Calculations on a Si dangling bond (backed by three Si, a centre of the Pb family) with added H near the interface of SiO2 on Si(001) (1.0 Å into the Si from interface 1) with r²SCAN (remark: one site in one model; shallow levels aren't counted; a lower structure may be missing) yield a stable charge state throughout the Si band gap of 0.00 e.
Calculations on a Si vacancy near the interface of HfSiO4 on Si(001) (3.1 Å into the Si from interface 1, the upper (001) face of Si against HfSiO4) with HISS (remark: one site in one model; shallow levels aren't counted; includes a wider rearrangement of the stack; the defect moves or rebonds away from this site) yield a stable charge state throughout the Si band gap of 0.00 e.